Simulation summary

* (001) surface of hydroxylated monoclinic ZrO<sub>2</sub>, 7.5 bridging OH groups per nm², following adsorption of 3.7 HF per nm², removal of one surface atom as H2O(g), 1.07 nm² cell: HSE06//r2SCAN+rVV10 (remark: not checked against measurements; an upper bound) lowest removal energy found among the sites, with any ligands supplied by the surface 1.02 eV
* initially bare 4H-SiC(11-20), after adsorbing 18.6 H per nm², removal of one surface atom as SiH3(g), 1.07 nm² cell: RPBE//r2SCAN+rVV10 (remark: not checked against measurements; a rebuilt layer, which a real surface needn't reach; an upper bound) lowest removal energy found among the sites, with any ligands supplied by the surface 2.47 eV